DFT results

According to DFT-r2SCAN, Y2GeSiO7 [Cm, #8] has a calculated bandgap of 4.97 eV. At the DFT-PBE level, WS3 [P6/mmm, #191] shows an average DOS within approximately ±0.4 eV of the Fermi level of 0.538 states/eV per atom, a G_Hill of 41.94 GPa, an E_Hill of 106.0 GPa, a stiffness matrix element C11 of 156.5 GPa, a stiffness matrix element C12 of 36.90 GPa and a stiffness matrix element C13 of 21.20 GPa. At the r2SCAN+D3(BJ) level, H2TeO4 [P212121] shows a longest H bond length in the first coordination shell of 1.005 Å. At the PET-OMat-S+D3(BJ) (machine-learned potential) level, ordered MoSe1.75Te0.25 [Cm, #8] (remark: without LO-TO splitting) shows a highest optical phonon frequency at Γ of 345 cm-1. According to HSE06@PBE, SbBO3 [P2_1/m, #11] has a calculated bandgap of 4.82 eV. At the DFT-PBEsol level, hcp Ru [P63/mmc] (-3% biaxial strain in the (10-10) plane) shows an average DOS within approximately ±0.2 eV of the Fermi level of 0.762 states/eV per atom and a mean Fermi speed of 6.952 10⁵ m/s. According to DFT-PBEsol, LiCuVO4 [Imma, #74] ((010) biaxial strain, ε = -4.5%) (remark: doubtful) has an out-of-plane strain normal to (010) of 3.541 %. According to DFT-PBEsol, a two-dimensional structure of GaN has an electron affinity (EA) of 3.40 eV.